{"compound": "Al2SeSCl2", "space_group": "Pm, no. 6", "method": "LDA", "mixing energy relative to AlSCl and AlSeCl in the P3m1 structure [meV/atom]": 2.628}